At the DFT (r2SCAN) level, Mg substituting for Ga at the Ga core of a 30° Shockley partial in GaP (F$\bar{4}$3m) (Burgers vector 1/6⟨112⟩, line along ⟨110⟩, glide plane (111), core structure: glide set, with its core atoms paired along the line, one defect per 15.4 Å of line) shows a nearest-neighbor distance of Mg in bulk, q = -1 of 2.46 Å and a q_Löwdin(Mg), bulk, defect charge -1 of 1.44 e.